Calculated properties

When a (100) slab of GaInNa2Se4 (I-4, no. 82) (16.8 Å thin film) is calculated with PBEsol, the ionization energy is 5.68 eV.
We ran PBEsol on a (010) slab of Zn4CdS3Te2 (Imm2, no. 44) (8.1 Å thin film) and found that its ionization energy is 4.88 eV.
When a (100) slab of AlB2P2As (C2, no. 5) (15.4 Å thin film) is calculated with LDA, the ionization energy is 5.06 eV.
We ran HSE12s on a (11-20) slab of VCrRbCl6 (P312, no. 149) (9.3 Å thin film) (remark: doubtful: the result may owe much to the strain of another method's geometry) and found that its ionization energy is 5.87 eV.
We ran r²SCAN on a (001) slab of TiSrF6 (Fm-3m, no. 225) (12.8 Å thin film) and found that its ionization energy is 9.38 eV.
We ran PBEsol on a (100) slab of Cu2AgPSe4 (I-42m, no. 121) (14.3 Å thin film) and found that its ionization energy is 5.24 eV.
When a (110) film of Yb2Si2O7 (about 11 Å thick) is calculated with rMS-RPBEl (remark: 4f levels left out), the ionization energy is 6.39 eV.
When a (010) slab of InSb3Se6 (P2_1/m, no. 11) (8.2 Å thin film) is calculated with PBEsol, the ionization energy is 5.16 eV.
When a (100) slab of SnPb3Se4 (I4/mmm, no. 139) (12.1 Å thin film) is calculated with BEEF-vdW, the ionization energy is 4.43 eV.
We ran vdW-DF3-opt2 on a two-dimensional (2D) nanosheet of Re2SSe2Te (P-1, no. 2) (layer count 2) and found that its ionization energy is 5.24 eV.
We ran OFR2 on a (0001) slab of ScNa3Br6 (P-31c, no. 163) (12.9 Å thin film) and found that its ionization energy is 7.56 eV.
When a (010) slab of Cd3LiCsO4 (Cm, no. 8) (5.6 Å thin film) is calculated with HSE06, the ionization energy is 5.20 eV.
When a two-dimensional (2D) nanosheet of AlGaSe3 (Cmc2_1, no. 36) (1L) is calculated with rVV10, the ionization energy is 6.19 eV.
When the (101) surface of SnGe2 (I41/amd) (8.2 Å film, hydrogen-capped) is calculated with PBEsol, the ionization energy is 4.37 eV.
We ran PBEsol on the (111) surface of Tl2PtCl6 (Fm-3m) (11.2 Å film) and found that its ionization energy is 6.64 eV.
We ran HSE06 on a (11-20) slab of Cd3Mg2Se3Te2 (R3m, no. 160) (4.4 Å thin film) and found that its ionization energy is 6.33 eV.
We ran r2SCAN+rVV10 on a two-dimensional (2D) nanosheet of MnCaCl4 (P2/m, no. 10) (1L) and found that its ionization energy is 7.02 eV.
We ran HSE06 on a (11-20)-oriented film of In4NP3 (around 10 Å in thickness) and found that its ionization energy is 5.58 eV.
We ran LDA on a (100) slab of Zn2Cd3S2Te3 (Imm2, no. 44) (6.4 Å thin film) and found that its ionization energy is 5.16 eV.
We ran PBEsol on P_N (site 1 of 3) in a sheet of CuB2C8N8 (1 of 8 replaced) (remark: doubtful) and found that its ionization energy is 6.72 eV.
We ran PBEsol on the (110) surface of CdSbO2Cl (P21/m) (6.6 Å film) and found that its ionization energy is 6.49 eV.
We ran HSE06 on a (100) slab of TlF3 (Pnma, no. 62) (8.8 Å thin film) and found that its ionization energy is 9.69 eV.
When the (001) surface of LaSeO3F (P21/m) (13.4 Å film) is calculated with r²SCAN, the ionization energy is 5.59 eV.
We ran rVV10 on a two-dimensional (2D) nanosheet of InSbSTe2 (Pm, no. 6) (1L) (remark: doubtful) and found that its ionization energy is 5.60 eV.
We ran r2SCAN+SOC on a two-dimensional (2D) nanosheet of ZrHf2S4Te2 (C2/m, no. 12) (layer count 2) and found that its ionization energy is 5.15 eV.
When a (111) slab of SnRa2 (Fm-3m, no. 225) (19.6 Å thin film) is calculated with HSE06, the ionization energy is 2.16 eV.
We ran LDA on the (010) surface of Cd3ZnSe3Te (Cm) (10.7 Å film) and found that its ionization energy is 5.68 eV.
We ran r2SCAN+SOC on the (010) surface of In3Al2P5 (C2/m) (3.7 Å film) and found that its ionization energy is 4.95 eV.
We ran r2SCAN+D3(BJ)-ATM on a (100) slab of ZnHg2STe2 (I-4m2, no. 119) (10.9 Å thin film) and found that its ionization energy is 5.19 eV.
When a (010) slab of GaIn4P4As (Imm2, no. 44) (4.1 Å thin film) is calculated with r²SCAN, the ionization energy is 5.41 eV.
We ran HSEsol on the (110) surface of BaCaZnAs2 (Cmc21) (16.7 Å film) and found that its ionization energy is 3.12 eV.
We ran optB88-vdW on a (110) slab of CuMgP (F-43m, no. 216) (6.1 Å thin film) and found that its ionization energy is 3.98 eV.